Computed values

Calculations on monoclinic Sc4SbTe4 (space group C2/m) with r²SCAN+rVV10 yield an ε2^inter(0.5 eV) of 4.4, an ε2^inter(0.75 eV) of 3.4, an ε2^inter(1 eV) of 2.3, an ε2^inter(1.25 eV) of 4.2, an ε2^inter(1.5 eV) of 6.6 and an ε2^inter(2 eV) of 9.9.

With r2SCAN meta-GGA, we obtain for hexagonal intermetallic Y3NiIn2Ga3 (space group P-62m) an ε2^inter(3 eV) of 17 and an ε2^inter(5 eV) of 7.8.